Simulation summary

r²SCAN run on MnFeCoPd(110) slab (P4mm, No. 99), 3.8 Å film finished: density of states within about 0.2 eV of the Fermi level = 0.585 states/eV per atom, spin polarisation near the Fermi level = -41.46 %, largest spin moment on one atom = 4.181 μB